Simulation summary

With HSE06 ΔSCF on r²SCAN+rVV10 geometries, we obtain for an O atom (bonded to C, and to 2 La of the surface) of intact adsorbed HCOOH on bare hexagonal La2O3(0001) (coverage 0.83 per nm²) (remark: not checked against measurements; at best metastable, as a reacted form is lower; a bond of the surface opens; a little less sure, as it converged slowly) a core-level O 1s binding-energy shift (relative to O bonded to C in gaseous HCOOH) of -3.73 eV. With TASK, we obtain for an Al vacancy near the interface of SiO2 on the polar faces of Al0.25Ga0.75N (at 5.8 Å into Al0.25Ga0.75N off interface 1, the Al0.25Ga0.75N (0001) metal-polar face bordering SiO2, with bonds to 4 N) (remark: one site in one model; one charge is only metastable; the defect moves or rebonds away from this site; not converged with the cell's size; an unsure charge correction; the same calculation in HSE06 missed its lab check) a transition level above valence band of Al0.25Ga0.75N (+4/+3) of -0.23 eV. With r²SCAN+rVV10, we obtain for an unsupported ultrathin film of rutile-phase GeO2 (P42/mnm) consisting of 4 cation planes parallel to (110) (2×1 cell, 1 × (O → 2 Cl) on each face, 36 Å² cell) (remark: not checked against measurements) a mean bond length of O bound to 3 cations (at the surface) of 1.90 Å and a mean Bader charge of O bound to 3 cations (at the surface) of -1.27 e. Calculations on the V_O–N_O complex in sapphire (Al2O3) (total magnetization (μB): 0 for q = +3, 1 for q = +2, metastable minimum for q = +3) with HISS yield a mass-weighted displacement ΔQ between the charge states (+3/+2) of 4.09 amu^½ Å and a largest displacement of an atom between the charge states (+3/+2) of 0.65 Å. With transition-state theory with Eckart tunneling on ωB97M-V//ωB97X-D3(BJ), we obtain for MoBr4 + N2H4 → Mo(NH2NH)Br3 + HBr (gas-phase protonolysis) (remark: this method missed its lab check on rates; overstated, as the saddle lies below the reactants) a log10 of the rate constant in cm³ molecule⁻¹ s⁻¹ (100 °C, high-pressure limit) of -11.8, a log10 of the rate constant in cm³ molecule⁻¹ s⁻¹ (200 °C, high-pressure limit) of -12.2, a log10 of the rate constant in cm³ molecule⁻¹ s⁻¹ (300 °C, high-pressure limit) of -12.5 and a log10 of the rate constant in cm³ molecule⁻¹ s⁻¹ (400 °C, high-pressure limit) of -12.6. Calculations on a regular Si atom (as a self-trapping site) near the interface of HfO2/SiO2 on Si(001) (0.2 Å into the amorphous HfO2 from interface 2, the first interface of SiO2 with HfO2, at a site bonded to 4 O, Fermi level at the VBM of Si) with HISS (remark: one site in one model; not checked against measurements) yield a formation energy from the neutral site as built (charge 0) of 0.00 eV. With r2SCAN, we obtain for Zn solute at the Σ13 (431)/[-111] symmetrical tilt grain boundary of fcc Cu (Γ = 1/0.98 atoms/nm²) (remark: not checked against measurements) a free-surface segregation energy from a substitutional site in bulk Cu (negative if bound) (solute at its most stable site on either fracture surface) of -0.37 eV. Calculations on the reaction Al-O + H2 → Al-H + H-O of one molecule with one Al-O bond in LaAlO3 in the amorphous state (at a representative 1.81 Å Al–O bond, with the attacked Al coordinated by 5 O, and the leaving O by 2 Al and 1 La at 114° and 125° to that bond) with r²SCAN+rVV10 (remark: a learned potential made the glass; other bonds change too; the attacked bond doesn't fully break) yield a zero-point correction to the transition-state energy (relative to the free gas and the empty glass) of 0.15 eV and a zero-point correction to the reaction energy (from the free gas and the empty glass) of 0.22 eV.